DFT results

Task: estimate the r²SCAN+rVV10 result for Mg2Al4Ti2SO11 (No. 1) (far pair).
Answer: interaction energy of the pair (negative for attraction) -0.249 eV

Task: estimate the r2SCAN result for a substitutional zirconium impurity at the scandium site in CaMgScIn (No. 216) (1 in 8).
Answer: substitution energy 0.80 eV